First-principles data

Task: estimate the rev-vdW-DF2 result for an ordered monolayer of the alcohol C4H10O (R-OH → RO* + ½ H2, R = butyl) on bare Mo(110) (4.77 molecules per nm², 1 per cell) (remark: this kind of calculation missed its lab check; such tilts were far too large).
Answer: off-normal tilt of the molecular chains 40 degrees

Task: estimate the rev-vdW-DF2 result for an ordered monolayer of the thiol C6H5F9S (R-SH → RS* + ½ H2, R = 1H,1H,2H,2H-perfluorohexyl) on bare (100)-oriented copper surface (2.25 molecules per nm², 1 per cell) (remark: this kind of calculation missed its lab check; without the metal adatoms that real thiolates bind; such tilts were far too large).
Answer: off-normal tilt of the molecular chains 69 degrees

Q: What does rev-vdW-DF2 give for an ordered monolayer of the carboxylic acid C7H5F9O2 (R-COOH → RCOO* + ½ H2, R = 1H,1H,2H,2H-perfluorohexyl) on bare (111)-oriented aluminum surface (2.9 molecules per nm², 1 per cell) (remark: this kind of calculation missed its lab check; such tilts were far too large)?
A: The off-normal tilt of the molecular chains is 56 degrees.

Task: estimate the rev-vdW-DF2 result for an ordered monolayer of the alcohol C10H5F17O (R-OH → RO* + ½ H2, R = 1H,1H,2H,2H-perfluorodecyl) on bare Ir(111) (2.62 molecules per nm², 1 per cell) (remark: this kind of calculation missed its lab check; such tilts were far too large).
Answer: off-normal tilt of the molecular chains 48 degrees

Q: What does rev-vdW-DF2 give for an ordered monolayer of the amine C12H27N (R-NH2 → RNH2*, R = dodecyl) on bare Pt(111) (3.75 molecules per nm², 1 per cell) (remark: this kind of calculation missed its lab check; such tilts were far too large)?
A: The off-normal tilt of the molecular chains is 49 degrees.

Task: estimate the rev-vdW-DF2 result for an ordered monolayer of the amine C8H19N (R-NH2 → RNH2*, R = octyl) on bare (111)-oriented gold surface (4.58 molecules per nm², 1 per cell) (remark: this kind of calculation missed its lab check; such tilts were far too large; without the herringbone reconstruction).
Answer: off-normal tilt of the molecular chains 36 degrees

Q: What does rev-vdW-DF2 give for an ordered monolayer of the carboxylic acid C13H10O2 (R-COOH → RCOO* + H*, R = biphenyl-4-yl, H* on a surface anion) on bare AlN(10-10) (3.24 molecules per nm², 1 per cell) (remark: this kind of calculation missed its lab check; such tilts were far too large)?
A: The off-normal tilt of the molecular chains is 45 degrees.

Task: estimate the rev-vdW-DF2 result for an ordered monolayer of the carboxylic acid C11H5F17O2 (R-COOH → RCOO* + ½ H2, R = 1H,1H,2H,2H-perfluorodecyl) on bare (110)-oriented niobium surface (3.26 molecules per nm², 1 per cell) (remark: this kind of calculation missed its lab check; such tilts were far too large; a carboxylate has bent over, and binds through its carbon too).
Answer: off-normal tilt of the molecular chains 37 degrees

Q: What does rev-vdW-DF2 give for an ordered monolayer of the aminosilane C15H36N2Si (O-H* + R-SiMe2(NMe2) → O-SiMe2R* + HNMe2, R = 11-aminoundecyl) on fully OH-capped 4H-SiC(0001) surface, one OH per topmost Si (2.04 molecules per nm², 1 per cell) (remark: this kind of calculation missed its lab check; on the hexagonally stacked one of this polytype's two terraces; such tilts were far too large)?
A: The off-normal tilt of the molecular chains is 66 degrees.

Task: estimate the rev-vdW-DF2 result for an ordered monolayer of the thiol C12H23F3S (R-SH → RS* + ½ H2, R = 12,12,12-trifluorododecyl) on bare Ta(110) (3.26 molecules per nm², 1 per cell) (remark: this kind of calculation missed its lab check; such tilts were far too large).
Answer: off-normal tilt of the molecular chains 54 degrees

Task: estimate the rev-vdW-DF2 result for an ordered monolayer of the amine C18H39N (R-NH2 → RNH2*, R = octadecyl) on bare ZrN(100) (3.18 molecules per nm², 1 per cell) (remark: this kind of calculation missed its lab check; such tilts were far too large).
Answer: off-normal tilt of the molecular chains 57 degrees

Q: What does rev-vdW-DF2 give for an ordered monolayer of the alkene C20H40 (C-H* + R-CH=CH2 → C-CH2CH2R*, R = octadecyl) on H-terminated diamond(111), with one H on each top C atom (3.65 molecules per nm², 1 per cell) (remark: this kind of calculation missed its lab check; such tilts were far too large)?
A: The off-normal tilt of the molecular chains is 48 degrees.

Task: estimate the rev-vdW-DF2 result for an ordered monolayer of the phosphonic acid C12H24F3O3P (R-PO(OH)2 → RPO3H* + ½ H2, R = 12,12,12-trifluorododecyl) on bare (0001)-oriented cobalt surface (3.17 molecules per nm², 1 per cell) (remark: this kind of calculation missed its lab check; such tilts were far too large).
Answer: off-normal tilt of the molecular chains 58 degrees

Task: estimate the rev-vdW-DF2 result for an ordered monolayer of the thiol C4H10S (R-SH → RS* + ½ H2, R = butyl) on bare RuAl(110) (3.99 molecules per nm², 1 per cell) (remark: this kind of calculation missed its lab check; r2SCAN+rVV10's magnetism here may be an artefact; such tilts were far too large).
Answer: off-normal tilt of the molecular chains 46 degrees

Q: What does rev-vdW-DF2 give for an ordered monolayer of the phosphonic acid C6H6F9O3P (R-PO(OH)2 → RPO3H* + ½ H2, R = 1H,1H,2H,2H-perfluorohexyl) on bare (111)-oriented rhodium surface (2.3 molecules per nm², 1 per cell) (remark: this kind of calculation missed its lab check; such tilts were far too large)?
A: The off-normal tilt of the molecular chains is 54 degrees.